At the r2SCAN meta-GGA level, La2Ir3PtAl4 (space group P-4m2) shows a DOS at E$_{F}$ with SOC of 0.53 per eV per atom and a cohesive energy per atom with spin-orbit coupling (SOC) of 5.63 eV atom⁻¹.